According to LAK, Li₄SrSe₂I₂ [P4/mmm, No. 123] has an electron band mass of 0.55 m_e.
At the rev-vdW-DF2 level, GeSiCSn [R3m, No. 160] shows an a of 3.105 Å, a c-axis lattice parameter of 25.41 Å, a crystal density of 5.435 g/cm³ and an average nearest-neighbor distance ⟨d_NN⟩ of 2.148 Å.
According to DFT (PBE), PbZnAsI [Pmm2, No. 25] (remark: doubtful: it includes the strain energy of another functional's geometry) has a ΔE_f of -0.18 eV atom⁻¹.
According to DFT (LDA), LaB₂C₂ [P4/mbm, No. 127] has a N(E) within ~0.2 eV of E_F of 0.199 states/eV per atom.